MACE-MPA-0+D3(BJ) (machine-learned potential) run on triclinic ordered Al1.25In0.75O3 (space group P1, #1) finished: E_form = -2.63 eV atom⁻¹
SCAN run on cubic cesium iodide(110) surface (space group Fm-3m, #225), 8.1 Å film finished: theoretical band gap = 3.95 eV; vs experimental value: bulk CsI (Pm-3m): band gap = 6.2 eV